* Ti(OiPr)4 adsorbed on a free monolayer of MoS2, with one top S in 16 missing, coverage 0.72 per nm², intact: r2SCAN+rVV10 smallest interatomic distance between non-bonded adsorbate Ti and surface S atoms 3.40 Å, maximum change in Ti–O bond length upon adsorption 0.021 Å